DFT results

## B11 TiAu (P4/nmm), Na substituting for Ti, 5% Na
r2SCAN results
density of electronic states g(E) within roughly 0.4 eV on either side of the Fermi level: 0.642 states/eV per atom

## Ca3ZnN (Pm-3m), As substituting for N, 1 in 8
r2SCAN results
density of electronic states g(E) within roughly 0.4 eV on either side of the Fermi level: 0.597 states/eV per atom

## delta-Pd2Al3 (P-3m1), silver-for-palladium substitution (AgPd), 3.57% Ag
HSE06 results
density of electronic states g(E) within roughly 0.4 eV on either side of the Fermi level: 0.192 states/eV per atom

## V3Ni5 (Pbam), zirconium-for-vanadium substitution (Zr_V) (next to 8 Ni and 4 V), 1 in 12
HSE06 results
density of electronic states g(E) within roughly 0.4 eV on either side of the Fermi level: 0.614 states/eV per atom

## ReAgF6 (R-3)
r2SCAN results
density of electronic states g(E) within roughly 0.4 eV on either side of the Fermi level: 0.327 states/eV per atom
near-E_F spin polarization: 99.84 %
maximum site-projected spin moment: 1.123 μB

## Zr2C (P-3m1), neutral missing carbon atom (VC), 27-atom cell
HISS results
density of electronic states g(E) within roughly 0.4 eV on either side of the Fermi level: 0.562 states/eV per atom

## Zr5Ti3N8 (P4/mmm), niobium-for-zirconium substitution (NbZr) (site 3 of 3), 5% Nb
r2SCAN results
density of electronic states g(E) within roughly 0.4 eV on either side of the Fermi level: 0.383 states/eV per atom

## VPd14Ga (P4/mmm), neutral missing palladium atom (Va_Pd) (site 5 of 5), 32-atom cell
r2SCAN+rVV10 results
density of electronic states g(E) within roughly 0.4 eV on either side of the Fermi level: 0.981 states/eV per atom

## Ag4Mn3Te8 (R-3m), chromium-for-manganese substitution (CrMn), 1 in 6
r2SCAN results
density of electronic states g(E) within roughly 0.4 eV on either side of the Fermi level: 0.473 states/eV per atom
near-E_F spin polarization: 40.30 %
total magnetization of the cell: 20.76 μB
maximum site-projected spin moment: 4.121 μB

## Al12Si (Im-3)
HSE06 results
remark: doubtful
density of electronic states g(E) within roughly 0.4 eV on either side of the Fermi level: 0.385 states/eV per atom

## Ba3ScHf2O9 (P-3m1), neutral missing hafnium atom (VHf), 30-atom cell
PBEsol results
density of electronic states g(E) within roughly 0.4 eV on either side of the Fermi level: 0.943 states/eV per atom

## SrLaCu2Sb2 (P-3m1), potassium-for-lanthanum substitution (KLa), 1 in 4
TM results
density of electronic states g(E) within roughly 0.4 eV on either side of the Fermi level: 0.369 states/eV per atom

## W2TiMoS8 (Pmm2), neutral S vacancy (next to 2 Ti and 1 W), 24-atom cell
HSE06+D3(BJ) results
remark: doubtful: the average over energy may be far from the value at the Fermi level itself, and can even change the other way
density of electronic states g(E) within roughly 0.4 eV on either side of the Fermi level: 0.090 states/eV per atom

## Hf2GaN (R3m), neutral Ga-on-Hf antisite (site 1 of 2), 28-atom cell
r2SCAN results
density of electronic states g(E) within roughly 0.4 eV on either side of the Fermi level: 0.327 states/eV per atom

## Ta3Nb4Fe (P4/mmm)
r2SCAN results
density of electronic states g(E) within roughly 0.4 eV on either side of the Fermi level: 1.103 states/eV per atom
near-E_F spin polarization: 0.28 %
maximum site-projected spin moment: 2.093 μB

## Y2ScNiCu2Al3 (Amm2), palladium-for-copper substitution (PdCu), 1 in 8
r2SCAN results
density of electronic states g(E) within roughly 0.4 eV on either side of the Fermi level: 0.670 states/eV per atom